First-principles data

Compound, Space group, Case, Theory, Remark, Result
β-gallium sesquioxide, C2/m, "Ge(Ga)–Ti(Ga) pair, charge +1, spin 1/2, on the Ga site with 4 O at a mean 1.84 Å and the Ga site with 6 O at a mean 2.00 Å, about C1 symmetry, nucleus: Ti with 6 O at 1.96 to 2.13 Å, part of the defect and with the most spin", PBEsol on HSE06 geometries, -, Voronoi atomic spin population ρ 0.713 electrons
exchange reaction W(CH3)Cl4(g) + Al(CH3)3(g) → W(CH3)2Cl3(g) + Al(CH3)2Cl(g), -, -, ωB97X-D3(BJ), -, d(W–C) of the new bond in the first product 2.10 Å; Mayer bond order of the new W-C bond in the first product 1.09; Hirshfeld charge of W in the first product 0.54 e; new Al–Cl bond length in the second product 2.11 Å; Mayer bond index for the Al-Cl bond formed in the second product 1.14; Hirshfeld charge on Al in the second product 0.58 e
bare rutile GeO2(110), -, "ordered monolayer of the sulfonic acid C18H38O3S (R-SO3H → RSO3* + H*, R = octadecyl, H* on a surface anion)", r2SCAN+rVV10 on rev-vdW-DF2 geometries, "this kind of calculation missed its lab check; sensitive to the slab's thickness; at one density or more, not every molecule is bonded to the surface; at one density or more, protons moved, so the layer isn't quite the equation's product", "packing density with the lowest energy per molecule among 2.8, 3.74 and 4.2 2.80 molecules/nm²"
clean Ru(0001) surface, -, "band of the antisymmetric deformation of CH3 bonded to N (mixed with the umbrella of CH3 bonded to N; the higher in wavenumber of 2 such; 16 modes per cell) at the reacting site after the step Ta(NMe2)5 → Ta(NMe2)4* + NMe2*, 1.0 nm² cell", DFT-PBEsol, such values missed their lab check in r2SCAN+rVV10; another conformer than in r2SCAN+rVV10; the product may have lower forms, intensity-weighted ⟨ν̃_harm⟩ 1421 cm-1
hydroxylated rutile SnO2(110) with 4.7 terminal and 4.7 bridging OH per nm², -, "O atom (in HO2; bonded to H and O; accepting an H bond from O, donating an H bond to O) of the adsorbed product of the step OH* + H2O2 → OOH* + H2O, coverage 0.78 per nm²", PBEsol ΔSCF on r2SCAN+rVV10 geometries, "its lab check passed, but had no case like this; the product may have lower forms", binding energy Eb of the oxygen 1s level with respect to the vacuum level of the surface without adsorbates (calibrated to one measured line) 538.45 eV; O 1s core-level shift with respect to the substrate line 2.50 eV
"amorphous mixed oxide of indium, gallium and zinc in the atomic proportions 3:1:1", -, "In atom (with a share of the trapped electrons; neighbours O at 2.14, 2.27, 2.28, 2.37 and 2.38 Å; nearest metal Zn at 2.76 Å; 1.83 Å from the defect) at an O vacancy (charge 0; the missing O was bonded to 2 In and 2 Zn; nearest metals Zn at 1.6 Å, Zn at 1.8 Å, In at 1.8 Å, In at 2.5 Å and Zn at 3.7 Å)", HSE06 ΔSCF on r2SCAN geometries, not checked against measurements; a learned potential made the glass, XPS chemical shift ΔEb of the In 3d level relative to its mean in the defect-free film -0.20 eV
wurtzite gallium mononitride, P63mc, "P(N)–Ga(i) pair, net spin 1 μB at charge +2 and 0 μB at charge +1", DD-r2SCAN, one charge is never the lowest (negative U), "ΔQ in the one-dimensional configuration coordinate diagram (+2/+1) 4.03 amu^½ Å; max. atomic displacement, +2/+1 0.45 Å"
"Mg-substituted AlAs (F-43m, Al-site dopant fraction 6.25%, dopant concentration 1.4×10²¹ cm⁻³)", -, "periodic array of neutral dopants, at the undoped r2SCAN lattice, no spin-orbit coupling", HSE06 on r2SCAN geometries, not checked against measurements, free-hole density normalized to the dopant density (p/N_dop) 1; calculated Eg (undoped host) 2.085 eV
rhombohedral barium metatitanate, R3m, point defect Mo(i), DD-RSH-CAM, a lower state may be missing; a charge may not be stable; the guest may have taken a host atom's site; this method missed its lab check on levels, photoluminescence linewidth at 300 K for recombination of a valence-band hole with the defect in charge state +4 0.72 eV
wet chemical oxidation of the Si-Si bond in silicon (cluster model Si(SiH3)F2-SiH3) by aqueous HO2⁻, -, "1 further explicit water, etchant at 1 mol/L, multistep oxidation", ωB97M-V/C-PCM//B3LYP-D4, this method missed its lab check; the change with temperature is unreliable; with so few waters the barrier may be far off, log10 of the reaction rate per bond in 1/s from the Eyring equation at 80 °C with 1 M etchant 8.7
"amorphous mixed oxide of indium, gallium and zinc in the atomic proportions 2:3:1", -, "O atom (bonded to 1 In, 2 Ga and 1 Zn; 2.37 Å from the defect) at an O vacancy with one H 2.9 Å away (charge -1; as H on metal; the missing O was bonded to 2 In and 2 Ga; the metals nearest to the vacant site are Zn at 0.9 Å, In at 2.2 Å, In at 2.4 Å, Ga at 2.6 Å and Zn at 3.4 Å)", LAK on r2SCAN geometries, "such values missed their lab check; a learned potential made the glass; metals trap two of the electrons, and in HSE06 such forms are almost never as stable as charge +1", ¹⁷O quadrupolar coupling constant C_Q -3.83 MHz
"ZnO (wurtzite), Ca content 25% of cation sites", -, "(0001) film at +2% biaxial strain, one quasi-random Zn36Ca12O48 cell, single domain", r2SCAN+rVV10, not checked against measurements, stiffness matrix element C11 171 GPa; stiffness matrix element C12 113 GPa; stiffness matrix element C13 96 GPa; stiffness matrix element C33 126 GPa; stiffness matrix element C44 42 GPa
rearranged bare β-Si3N4(0001) after HF adsorption to a coverage of 9.3 nm⁻², -, 1.50 nm² cell, r2SCAN+rVV10, "a rebuilt layer, which a real surface needn't reach", number of broken back bonds per cell 13
N_O point defect close to the interface of amorphous Al2O3 on amorphous In3GaZn2O8, -, "2.4 Å into the amorphous In3GaZn2O8 from interface 1, at a site bonded to 2 Ga + 1 Zn", DFT-HSE06, one site in one model; this method missed its lab check, "isotropic hyperfine coupling constant A_iso of the 17O nucleus with the most spin density, charge state +3 -35.7 MHz"
the gas-phase protolysis SiH2INH2 + NH3 → SiH2(NH2)2 + HI, -, -, CCSD(T)//ωB97X-D3(BJ), "the same calculation in ωB97M-V missed its lab check on activation energies; a lower saddle may exist; its basis overbinds saddles with such heavy atoms, so the barrier is probably too low", 298 K enthalpy of the transition structure for elementary step 2 of 2 on the singlet PES relative to infinitely separated reactants 6.8 kJ/mol
the reaction HCHO* → CH2* + O* on Rh(111) precovered with 1.9 acac per nm², -, "1.57 nm² cell, acac: acetylacetonate", harmonic transition-state theory on rev-vdW-DF2, this method missed its lab check on clean surfaces' barriers, log10 of the forward rate constant in s⁻¹ at 200 °C 1.8; log10 of the forward rate constant in s⁻¹ at 300 °C 3.8; log10 of the forward rate constant in s⁻¹ at 400 °C 5.2; base-10 logarithm of the per-site reverse rate constant in s⁻¹ at 300 °C and unit coverages 1.3